DFT results

- tetragonal WP (I41md, #109), lattice parameters set to TaP values: DFT (PBEsol) compression modulus 182 GPa
- monoclinic Cd4Zn4STe7 (Cm, #8), (100) biaxial strain, ε = +1%: DFT (PBE) V/N 31.7 Å³ per atom
- InSbSe3, nanosheet, lattice parameters set to BiSbSe3 values: DFT (PBE) (remark: doubtful) E_vac − E_VBM 5.90 eV
- trigonal HfTiS4 (P-3m1, #164): hybrid DFT (HSE06) calculated direct gap Eg,dir 1.069 eV
- rhombohedral VCr3Si4 (R3, #146), (0001) biaxial strain, ε = +2.4%: PW91 electronic density of states near the Fermi level (within about 0.2 eV) 0.984 states/eV per atom, energy relative to the unstrained structure 15.16 meV atom⁻¹, average of the two in-plane principal stresses (tension taken as positive) 8.003 GPa
- rhombohedral SrMgOS (R3m, #160): revTPSS effective mass of electrons 0.31 m_0
- tetragonal LaScO3 (I4/mcm, #140): MACE-MPA-0+D3(BJ) (machine-learned potential) (remark: without LO-TO splitting) top zone-centre optical mode 729 cm-1
- orthorhombic In2Ga2AlN5 (Imm2, #44), (001) biaxial strain, ε = +2%: DFT (PBEsol) directional harmonic mean hole mass ⟨1/mh*⟩⁻¹ 0.259 m_0, energy relative to the unstrained structure 6.077 meV atom⁻¹, average of the two in-plane principal stresses (tension taken as positive) 3.806 GPa